Formula	System	Functional	Remark	Segregation energy from its most stable site in bulk Mo (negative if bound) (most stable site) [eV]
O at the Σ19 (116)[1-10] symmetric tilt grain boundary in bcc Mo	1.63 solute atoms per nm²	DFT-r2SCAN	this method missed its lab check	-2.74